Calculated properties

alpha-aluminum oxide, substitutional lithium on the aluminum site, -1 charge state, S = 1/2, symmetry close to C1 by hybrid DFT (HSE06) → net unpaired spin on all aluminum atoms combined -0.02 electrons, net unpaired spin on all lithium atoms combined 0.00 electrons, net unpaired spin on all oxygen atoms combined 1.02 electrons